Computed values

surface reaction CH₃CH₂OH_ads → CH₃CH₂O_ads + H_ads on Mo(110) with 1.7 × 10¹⁴ cm⁻² of preadsorbed C₆H₆, supercell area of 1.75 nm²; RPBE//rev-vdW-DF2; activation barrier for the back reaction starting from separately adsorbed products: 1.55 eV
the reaction HCOOH* → HCO* + OH* on Ru(10-15) precovered with 1.8 (EtCp) per nm², 1.69 nm² cell; optB88-vdW//rev-vdW-DF2 (remark: the same calculation in rev-vdW-DF2 missed its lab check on clean surfaces' barriers); activation barrier for the back reaction starting from separately adsorbed products: 1.26 eV